crystal & symmetry & system & functional & result \\
\hline
RbNaMg$_{2}$P$_{2}$ & P4mm, no. 99 & As on the P site (site 2 of 2), 25% As & HSE & lattice parameter along the a axis 4.401 angstrom; lattice constant c 7.932 angstrom; mean dopant-site bond length (CN = 4) 2.667 angstrom \\
Zr$_{3}$RuZn$_{2}$ & P$\bar{3}$m1, no. 164 & Hg on the Zn site, 1 in 12 & r²SCAN & lattice parameter along the a axis 4.667 angstrom; lattice constant c 5.791 angstrom; mean dopant-site bond length (CN = 14) 3.103 angstrom; relative variation of the volume per atom 0.998 % \\
In4Ga4SSe7 & Cm & - & r²SCAN+D3(BJ) & lattice parameter along the a axis 6.686 angstrom; unit cell dimension b 3.860 angstrom; lattice constant c 32.97 angstrom \\
Ca3Mg2Ga & C2/m & - & r²SCAN & lattice parameter along the a axis 5.380 angstrom; unit cell dimension b 16.27 angstrom; lattice constant c 7.811 angstrom \\
Ba3VO5 & I4/mcm & - & r²SCAN & lattice parameter along the a axis 7.270 angstrom; lattice constant c 11.88 angstrom \\
InAl3B4As8 & Cm & Sb substituting for As (site 6 of 8), 1 in 24 & r²SCAN & lattice parameter along the a axis 6.486 angstrom; unit cell dimension b 3.744 angstrom; lattice constant c 25.20 angstrom; mean dopant-site bond length (CN = 4) 2.439 angstrom; relative variation of the volume per atom 1.047 % \\
LaNiSiN & P4/nmm, no. 129 & P on the N site, 1 in 8 & r²SCAN & lattice parameter along the a axis 3.877 angstrom; lattice constant c 8.397 angstrom; average distance from the dopant site to its nearest neighbor 2.190 angstrom; relative variation of the volume per atom 3.443 % \\
Pd$_{7}$InSb$_{2}$As$_{2}$ & C2/m, no. 12 & - & r²SCAN & lattice parameter along the a axis 5.525 angstrom; unit cell dimension b 5.526 angstrom; lattice constant c 15.46 angstrom \\
stibnite (antimony sulfide) & - & Na on the Sb site (3-fold site), 1 in 16 & r²SCAN+D3(BJ) & lattice parameter along the a axis 11.68 angstrom; unit cell dimension b 3.815 angstrom; lattice constant c 10.90 angstrom; mean dopant-site bond length (CN = 3) 2.881 angstrom; relative variation of the volume per atom -1.273 % \\
Ta$_{4}$FeP & P4/mcc, no. 124 & Pt on the Fe site, 1 in 4 & r²SCAN & lattice parameter along the a axis 6.122 angstrom; lattice constant c 5.069 angstrom; mean dopant-site bond length (CN = 10) 2.630 angstrom; relative variation of the volume per atom 1.551 % \\
BeHg3S4 & I-42m & - & HSE & lattice parameter along the a axis 5.651 angstrom; lattice constant c 11.19 angstrom; crystallographic density D$_{x}$ 6.870 g/cm^3; mean NN distance 2.289 angstrom; min. internuclear distance 2.128 angstrom \\
Ba$_{5}$V$_{5}$O$_{14}$ & P$\bar{3}$m1, no. 164 & As on the O site (2-fold site), 1 in 14 & r²SCAN & lattice parameter along the a axis 5.791 angstrom; lattice constant c 12.66 angstrom; average distance from the dopant site to its nearest neighbor 2.209 angstrom; relative variation of the volume per atom 5.936 % \\
Mg2Hg2STe3 & Cm & - & r²SCAN & lattice parameter along the a axis 7.789 angstrom; unit cell dimension b 4.511 angstrom; lattice constant c 14.60 angstrom; crystallographic density D$_{x}$ 5.596 g/cm^3; mean NN distance 2.689 angstrom; mean separation ⟨d⟩ between sulfur and its 4 closest neighbors 2.625 angstrom \\
kesterite CZTSe & I$\bar{4}$, no. 82 & B on the Sn site, 1 in 4 & r²SCAN & lattice parameter along the a axis 5.606 angstrom; lattice constant c 11.22 angstrom; mean dopant-site bond length (CN = 4) 2.127 angstrom; relative variation of the volume per atom -4.619 % \\
BaW$_{2}$O$_{6}$ & C2/m, no. 12 & Nb on the W site, 1 in 8 & r²SCAN & lattice parameter along the a axis 5.170 angstrom; unit cell dimension b 8.938 angstrom; lattice constant c 5.926 angstrom; mean dopant-site bond length (CN = 6) 1.994 angstrom; relative variation of the volume per atom 0.268 % \\
ZrTi2Sn2Se10 & C2/m & - & r²SCAN+D3(BJ) & lattice parameter along the a axis 13.85 angstrom; unit cell dimension b 3.712 angstrom; lattice constant c 14.38 angstrom; crystallographic density D$_{x}$ 5.460 g/cm^3; mean NN distance 2.609 angstrom; cell angle beta (conventional cell) 91.99 ° \\